Calculated properties

According to r²SCAN+U, tetragonal BaLaCuCoO$_{5}$ in P4mm has a shear modulus of 61.6 GPa, a modulus of elasticity of 159 GPa, a Poisson ratio (ν) of 0.29, a ρ$_{calc}$ of 6.60 g cm⁻³, a hydrostatic bulk modulus of 123 GPa and a universal anisotropy factor A$_{U}$ of 0.71.